DFT results

C1 In1 V2 (P63/mmc) by PBEsol+DMFT → largest screened d-shell local moment in the paramagnetic phase 0.181 Bohr magnetons, maximum equal-time d-shell moment 1.815 Bohr magnetons, m*/m_band 1.225
zinc-blende TiC (F-43m) by PBEsol+DMFT → largest screened d-shell local moment in the paramagnetic phase 0.040 Bohr magnetons, maximum equal-time d-shell moment 1.472 Bohr magnetons
Au2 Cr1 (I4/mmm), uniaxial [001] strain of +1.2% by PBEsol+DMFT → largest screened d-shell local moment in the paramagnetic phase 4.264 Bohr magnetons, maximum equal-time d-shell moment 4.360 Bohr magnetons
Cu1 Ir3 Ni2 (P4mm) by PBEsol+DMFT → largest screened d-shell local moment in the paramagnetic phase 0.205 Bohr magnetons, maximum equal-time d-shell moment 1.060 Bohr magnetons, m*/m_band 1.316